DFT results

With HSE12s, we obtain for the (1 0 0) Zr3W3N4 surface (C2, monoclinic) (film thickness 11.8 Å) a computed Eg of 0.00 eV.
With HSE06, we obtain for the (0 0 1) Ta3Ga2N surface (P4132, cubic) (film thickness 3.5 Å) a computed Eg of 0.00 eV.